Calculated properties

* Sc3AlO6(21-34) (#148): G0W0@r2SCAN, with the vacuum from r2SCAN IP (G0W0) 7.57 eV, G0W0 electron affinity 0.30 eV
* MgZn4Te5(10-10) (#156): band alignment in G0W0 (on r2SCAN's bands) IP (G0W0) 6.34 eV, G0W0 electron affinity 3.70 eV
* Sc2Ti2O7(111) (#12): band alignment in G0W0 (on r2SCAN's bands) (remark: about 0.9 eV more on a face of like energy) IP (G0W0) 8.05 eV, EA (G0W0, most stable surface) 2.07 eV
* RbBiTe2(10-14) (#166): band alignment in G0W0 (on r2SCAN's bands) IP (G0W0) 5.48 eV, EA (G0W0, most stable surface) 3.71 eV
* Ca5CdO6(131) (#12), atoms: as cut: G0W0@r2SCAN, with the vacuum from r2SCAN IP (G0W0) 5.86 eV, G0W0 electron affinity 0.53 eV
* lithium cadmium borate(001) (#2): band alignment in G0W0 (on r2SCAN's bands) IP (G0W0) 7.77 eV, EA (G0W0, most stable surface) 2.59 eV
* CdAlSbSe(010) (#29): band alignment in G0W0 (on r2SCAN's bands) IP (G0W0) 5.90 eV, EA (G0W0, most stable surface) 3.88 eV
* LaWBO6(100) (#4), atoms: as cut: band alignment in G0W0 (on r2SCAN's bands) IP (G0W0) 9.44 eV, G0W0 electron affinity 3.13 eV
* LiGe3AsTe5(21-310) (#160), atoms: as cut: band alignment in G0W0 (on r2SCAN's bands) IP (G0W0) 5.30 eV, G0W0 electron affinity 4.45 eV
* Bi2WO6 (Pca21), (110) surface: band alignment in G0W0 (on r2SCAN's bands) IP (G0W0) 7.27 eV, EA (G0W0, most stable surface) 3.61 eV
* Zn2Si2As3P (C2), (11-1) surface: band alignment in G0W0 (on r2SCAN's bands) (remark: about 0.3 eV less on a face of like energy) IP (G0W0) 5.93 eV, EA (G0W0, most stable surface) 4.01 eV
* pyrochlore erbium stannate(110): band alignment in G0W0 (on r2SCAN's bands) (remark: a learned potential puts a cut that couldn't be used 0.46 J/m² lower; 4f levels left out) IP (G0W0) 7.33 eV, G0W0 electron affinity 2.15 eV, G0W0 driving force for photocatalytic hydrogen evolution at pH 7 1.87 eV, hole driving force for water oxidation (G0W0, pH 7) 2.08 eV, limiting driving force for water splitting at pH 7 on the most stable surface (G0W0) 1.87 eV
* spinel magnesium orthogermanate(100), atoms: as cut: G0W0@r2SCAN, with the vacuum from r2SCAN IP (G0W0) 9.25 eV, G0W0 electron affinity 2.69 eV
* BeGeAsP (Cc), (010) surface: band alignment in G0W0 (on r2SCAN's bands) IP (G0W0) 5.98 eV, EA (G0W0, most stable surface) 4.40 eV
* α-bismuth trioxide(010) (#14): band alignment in G0W0 (on r2SCAN's bands) IP (G0W0) 5.95 eV, G0W0 electron affinity 2.44 eV
* MgZn2S3(110) (#36), against: water: band alignment in G0W0 (on r2SCAN's bands) IP (G0W0) 7.57 eV, G0W0 electron affinity 3.19 eV, G0W0 driving force for photocatalytic hydrogen evolution at pH 7 0.84 eV, hole driving force for water oxidation (G0W0, pH 7) 2.32 eV, G0W0 limiting driving force for water splitting at pH 7 0.84 eV
* In2GeSe (I-42d), (110) surface: band alignment in G0W0 (on r2SCAN's bands) IP (G0W0) 5.53 eV, G0W0 electron affinity 5.13 eV, G0W0 driving force for photocatalytic hydrogen evolution at pH 7 -1.10 eV, hole driving force for water oxidation (G0W0, pH 7) 0.27 eV, limiting driving force for water splitting at pH 7 on the most stable surface (G0W0) -1.10 eV
* zinc-blende GaAs (F-43m), (110) surface, against: water: G0W0@r2SCAN, with the vacuum from r2SCAN IP (G0W0) 5.71 eV, G0W0 electron affinity 4.28 eV [expt.: ionisation energy = 5.5 eV (zinc blende, single crystal, (110) face, cleaved in UHV), electron affinity = 4.07 eV (single crystal, (110) face, photoelectric threshold minus gap)]
* MgZn2Te3 (Imm2), (010) surface, against: water: band alignment in G0W0 (on r2SCAN's bands) IP (G0W0) 6.61 eV, G0W0 electron affinity 3.66 eV, G0W0 driving force for photocatalytic hydrogen evolution at pH 7 0.36 eV, hole driving force for water oxidation (G0W0, pH 7) 1.35 eV, limiting driving force for water splitting at pH 7 on the most stable surface (G0W0) 0.36 eV
* WSb2O6(11-1) (#12): band alignment in G0W0 (on r2SCAN's bands) (remark: a learned potential puts a cut that couldn't be used 0.06 J/m² lower; the crystal distorts in a learned potential) IP (G0W0) 7.14 eV, EA (G0W0, most stable surface) 4.06 eV
* wurtzite CdTe (P63mc), (10-10) surface: band alignment in G0W0 (on r2SCAN's bands) IP (G0W0) 6.32 eV, EA (G0W0, most stable surface) 4.47 eV [expt.: CdTe (F-43m): ionisation energy = 5.8 eV; CdTe (cubic, F-43m): electron affinity = 4.28 eV]
* anti-Ruddlesden–Popper Ca4Bi2O(001): band alignment in G0W0 (on r2SCAN's bands) IP (G0W0) 4.59 eV, G0W0 electron affinity 2.61 eV, hole barrier height Φh from GaAs (G0W0, most stable facet) -1.14 eV, G0W0 barrier min(Φe, Φh) for injection from GaAs -1.14 eV, G0W0 conduction band offset relative to GaAs for the most stable surface 1.55 eV
* Rb2HgSe2 (Pbam), (110) surface, atoms: as cut: band alignment in G0W0 (on r2SCAN's bands) IP (G0W0) 4.88 eV, G0W0 electron affinity 1.28 eV
* GaAlSb2 (P-4m2), (100) surface: band alignment in G0W0 (on r2SCAN's bands) IP (G0W0) 5.46 eV, G0W0 electron affinity 4.19 eV, G0W0 driving force for photocatalytic hydrogen evolution at pH 7 -0.17 eV, hole driving force for water oxidation (G0W0, pH 7) 0.20 eV, limiting driving force for water splitting at pH 7 on the most stable surface (G0W0) -0.17 eV
* Sr3Ga3N5 (P-1), (10-1) surface: band alignment in G0W0 (on r2SCAN's bands) (remark: about 0.5 eV more on a face of like energy) IP (G0W0) 3.67 eV, G0W0 electron affinity 0.85 eV, hole driving force for water oxidation (G0W0, pH 7) -1.59 eV, limiting driving force for water splitting at pH 7 on the most stable surface (G0W0) -1.59 eV
* cadmium orthosilicate(100) (#62), atoms: as cut: band alignment in G0W0 (on r2SCAN's bands) IP (G0W0) 7.56 eV, G0W0 electron affinity 3.25 eV
* BiSb3Te6(0001) (#160): band alignment in G0W0 (on r2SCAN's bands) IP (G0W0) 5.29 eV, EA (G0W0, most stable surface) 4.74 eV
* Ga2TeSe2(010) (#9): band alignment in G0W0 (on r2SCAN's bands) IP (G0W0) 5.75 eV, EA (G0W0, most stable surface) 4.17 eV